DFT-PBEsol run on monoclinic Co8 Ir5 Rh1 [C2] finished: electronic density of states near the Fermi level (within about 0.4 eV) = 1.327 states/eV per atom, degree of spin polarisation around EF = -16.03 %, maximum site-projected spin moment = 1.665 μ_B, ΔH_mix relative to Ir₃Co₄ (Imm2) and Rh₃Co₄ (Imm2) = 1.675 meV atom⁻¹